Simulation summary

crystal	space group	system	method	remark	result
Al3Sc	Pm-3m	interstitial Cl	DFT (PBEsol)	not checked against measurements; a host atom left its site as it relaxed; may not be converged with the cell's size	E_f − E_f,min for Cl sites, Al-rich limit bounded by zero native defect formation energy 2.83 eV; E_f − E_f,min for Cl sites, Sc-rich limit bounded by zero native defect formation energy 2.59 eV; formation energy above that of the most favorable Cl site, for chemical potentials at the middle of their allowed range 2.16 eV
F⁻ + GaFBr⁺ ion-pair channel of gas-phase GaF2Br under electron impact	-	-	ωB97M-V//ωB97X-D3(BJ)	not checked against measurements	thermochemical onset at 0 K 10.17 eV